DFT results

compound; system; theory; remark; Arrhenius activation energy of the reaction from the adsorbed state at 250 °C [eV]; log10 of the rate constant from the adsorbed state in s⁻¹ at 250 °C; log10 of the rate constant of the reverse reaction in s⁻¹ at 250 °C; EA (Arrhenius) for volatile product desorption at 250 °C [eV]; log10(k_des/s⁻¹) of the gaseous product at 250 °C; log10 of the reaction probability at 250 °C
model SiOCH: methylated a-SiO2, 2.8 Si-CH3 nm⁻², 1.4 OH nm⁻²; "reaction [C4H9O3P]H* + RuCp2 → [C4H9O3P]Ru(C5H5)* + CpH (RuCp2 = bis(cyclopentadienyl)ruthenium) at a full inhibitor layer of butylphosphonic acid (bound by BuPO3H2 + OH* → PC4H10O3* + H2O; 0.7 per nm²), 10 Pa gas pressure, 1.45 nm² cell"; transition-state theory on optB88-vdW//r2SCAN+rVV10; "not checked against measurements; one patch of a glass that a learned potential made; the slab may have a lower form; with estimated vibrations"; 1.94; -6.7; 5.6; 1.18; 7.2; -15.1